cubic LaAlO3 [Pm-3m] by r²SCAN (remark: without LO-TO splitting) => highest Γ-point phonon frequency 673 cm⁻¹
Si [Ia-3], uniaxially strained by +1.5% along [110] by LDA => energy difference ΔE with respect to the unstrained lattice 1.996 meV/atom, uniaxial tensile stress (negative in compression) 2.400 GPa